First-principles data

Co4 Ga1 Ni3 (space group No. 139) | MS-PBEl | average DOS within approximately ±0.2 eV of the Fermi level 0.681 states/eV per atom | spin polarisation of the electronic states near the Fermi level -47.13 % | largest single-site spin moment (m$_{max}$) 1.789 μB